First-principles data

Formula, System, Theory, Remark, Result
α-quartz SiO2(0001) with 9.7 F per nm², "etch step (*O)2SiF2 + ClF3(g) → (*O)SiF3 + *OClF2 (ClF3 breaking the Si-O back bond), 1.44 nm² slab cell", transition-state theory on rev-vdW-DF2//r2SCAN+rVV10, r2SCAN+rVV10 missed its lab check on barriers; a lower path may exist, "base-10 logarithm of the forward rate per unoccupied site in s⁻¹, from the gas at 1 Torr, 25 °C -21.6; base-10 logarithm of the forward rate per unoccupied site in s⁻¹, from the gas at 1 Torr, 250 °C -12.4; base-10 logarithm of the forward rate per unoccupied site in s⁻¹, from the gas at 1 Torr, 600 °C -7.4; log10 of the unimolecular rate constant in s⁻¹ at 25 °C, adsorbed state to transition state -13.8; log10 of the unimolecular rate constant in s⁻¹ at 250 °C, adsorbed state to transition state -3.5"
"Si(100)-(2×1), with one H on each dimer atom", "etch step (*Si)2(*SiH)SiH + NH3(g) → (*Si)(*SiH)SiH(NH2) + *SiH (NH3 breaking the Si-Si back bond), 1.18 nm² cell", transition-state theory on ωB97M-V//r2SCAN+rVV10 with a CCSD(T) cluster correction, r2SCAN+rVV10 missed its lab check on barriers; a higher saddle may lie on the way, "base-10 logarithm of the forward rate per unoccupied site in s⁻¹, from the gas at 1 Torr, 25 °C -20.7; base-10 logarithm of the forward rate per unoccupied site in s⁻¹, from the gas at 1 Torr, 250 °C -10.9; base-10 logarithm of the forward rate per unoccupied site in s⁻¹, from the gas at 1 Torr, 600 °C -5.4; log10 of the unimolecular rate constant in s⁻¹ at 25 °C, adsorbed state to transition state -15.3; log10 of the unimolecular rate constant in s⁻¹ at 250 °C, adsorbed state to transition state -3.9"
otherwise H-terminated Si(110), "reaction SiH2Cl2(g) → SiH2Cl* + Cl* (dissociative adsorption; SiH2Cl goes to the Ge atom and Cl to the Si atom) at two bonded surface atoms (bare Si and bare Ge), in-plane supercell area 1.25 nm²", transition-state theory on HSE06-D3(BJ)//r2SCAN+rVV10, r2SCAN+rVV10 missed its lab check on barriers, log10 of the rate in s⁻¹ per unoccupied site for gas-phase reactant at 1 Torr crossing the barrier at 400 °C 2.7; log10 of the rate in s⁻¹ per unoccupied site for gas-phase reactant at 1 Torr crossing the barrier at 600 °C 2.4; log10 of the rate in s⁻¹ per unoccupied site for gas-phase reactant at 1 Torr crossing the barrier at 800 °C 2.2; log10 of the rate in s⁻¹ per unoccupied site for gas-phase reactant at 1 Torr crossing the barrier at 1000 °C 2.1; log10 of the rate coefficient in s⁻¹ for crossing the barrier out of the adsorbed state at 400 °C 10.3; log10 of the rate coefficient in s⁻¹ for crossing the barrier out of the adsorbed state at 600 °C 10.6
"Ge(111), with one Cl on each top Ge atom", "etch step (*Ge)3GeCl + HF(g) → (*Ge)3GeF + HCl(g) (HF replacing Cl), 1.25 nm² cell", transition-state theory on r2SCAN+rVV10, this method missed its lab check on barriers, log10 of the forward rate per vacant site (s⁻¹) from the gas at a reactant partial pressure of 1 Torr and 25 °C -12.3; log10 of the forward rate per vacant site (s⁻¹) from the gas at a reactant partial pressure of 1 Torr and 250 °C -5.9; log10 of the forward rate per vacant site (s⁻¹) from the gas at a reactant partial pressure of 1 Torr and 600 °C -2.4; common logarithm of the rate coefficient in s⁻¹ for crossing the barrier from the adsorbed state at 25 °C -6.3; common logarithm of the rate coefficient in s⁻¹ for crossing the barrier from the adsorbed state at 250 °C 1.0
β-Si3N4(0001) with 6.0 NH2 and 6.0 NH per nm², "etch step (*N)SiF3 + PF5(g) → *N(PF4) + SiF4(g) (PF5 breaking the last Si-N back bond; once the site has reacted with 2 HF; the site also has a dative bond), 1.50 nm² cell", transition-state theory on HSE06-D3(BJ)//r2SCAN+rVV10, r2SCAN+rVV10 missed its lab check on barriers; a higher saddle may lie on the way; other bonds change too; the reference surface relaxed to a lower form, "base-10 logarithm of the forward rate per unoccupied site in s⁻¹, from the gas at 1 Torr, 25 °C -25.4; base-10 logarithm of the forward rate per unoccupied site in s⁻¹, from the gas at 1 Torr, 250 °C -14.7; base-10 logarithm of the forward rate per unoccupied site in s⁻¹, from the gas at 1 Torr, 600 °C -8.9; log10 of the unimolecular rate constant in s⁻¹ at 25 °C, adsorbed state to transition state -17.8; log10 of the unimolecular rate constant in s⁻¹ at 250 °C, adsorbed state to transition state -5.6; log10 of the unimolecular rate constant in s⁻¹ at 600 °C, adsorbed state to transition state 0.9"